Calculated properties

We ran r2SCAN on Pt$_{3}$Sc$_{4}$ (space group R$\bar{3}$) and found that its calculated bandgap energy is 0.0 eV. When Hf$_{2}$MnRh (space group Fm$\bar{3}$m) is calculated with r2SCAN, the free-carrier plasma frequency is 2.41 eV, the rms Fermi velocity ⟨v_F²⟩^(1/2) is 3.81 ×10⁵ m/s and the product of resistivity and mean free path is 35.7 ×10⁻¹⁶ Ω m². We ran r2SCAN+rVV10 on I$_{4}$KLa (space group P2/m) and found that its occupied I 5p band centre relative to the VBM is -1.19 eV. We ran r2SCAN on InMgSc (space group P6$_{3}$/mmc) and found that its Im ε$_{inter}$ at ħω = 3 eV is 14 and its Im ε$_{inter}$ at ħω = 5 eV is 11. When CaCd$_{3}$Cl$_{8}$ (space group R$\bar{3}$m) is calculated with r2SCAN+rVV10 shifted to the HSE06 gap, the zero-frequency electronic refractive index is 1.80, the electronic contribution to the dielectric constant is 3.24, the refractive index at a wavelength of 589 nm is 1.83, the optical anisotropy Δn in the long-wavelength limit is 0.039, the birefringence at 589 nm is 0.042 and the Abbe number V$_{d}$ is 39. When Al$_{2}$Bi$_{2}$Cs$_{2}$O$_{7}$ (space group P$\bar{3}$m1) is calculated with r2SCAN, the closest Al–O contact distance is 1.73 Å, the closest Bi–O contact distance is 2.06 Å and the closest Cs–O contact distance is 3.17 Å. When Ce4FeBi2 (space group I4/mmm) is calculated with r2SCAN+rVV10, the ⟨q$_{Bader}$⟩(Ce) is 1.12 e, the ⟨q$_{Bader}$⟩(Fe) is -1.15 e and the ⟨q$_{Bader}$⟩(Bi) is -1.66 e. When As$_{2}$BaPt (space group P2/m) is calculated with r2SCAN+rVV10, the number of 5p electrons per barium atom in filled states is 6.0, the centre of gravity of the occupied Ba 5p states with respect to the Fermi energy is -13.87 eV, the number of 5d electrons per platinum atom in filled states is 9.0, the centre of gravity of the occupied Pt 5d states with respect to the Fermi energy is -3.77 eV, the number of 4s electrons per arsenic atom in filled states is 1.7 and the centre of gravity of the occupied As 4s states with respect to the Fermi energy is -11.29 eV. We ran r2SCAN+U on Ca$_{3}$Fe$_{4}$LaO$_{12}$ (space group Pm) and found that its net magnetization is 0.0 μ_B/atom. We ran r2SCAN+rVV10 on the 119Sn Mössbauer spectrum of BaRuSnP (space group P4/nmm) and found that its tin isomer shift referenced to SnO$_{2}$ or CaSnO$_{3}$ is 2.23 mm/s, its electric quadrupole splitting at the tin nucleus is 0.93 mm/s, its tin electric field gradient (V$_{zz}$) is -11.2 ×10²¹ V/m² and its Sn quadrupolar asymmetry parameter η$_{Q}$ is 0.00. When Ag$_{3}$InSr$_{2}$ (space group Cm) is calculated with r2SCAN, the unscreened intraband plasma energy is 3.32 eV, the smallest principal value of unscreened ħω_p is 2.67 eV, the lowest plasmon energy ħω_pl is 8.34 eV, the LSPR quality factor −ε′/ε″ (λ = 633 nm) is 0.53, the α$_{s}$ (opaque sample) is 34 % and the fraction of daylight transmitted by a 10-nm-thick film is 34 %. We ran r2SCAN on MnZn$_{7}$ (space group Fm$\bar{3}$m) and found that its modulus of elasticity in shear is 41.6 GPa, its modulus of elasticity is 108 GPa, its Poisson's ratio (μ) is 0.30, its mass density is 7.64 g cm⁻³, its bulk modulus is 91.4 GPa and its universal anisotropy index A^U is 0.10.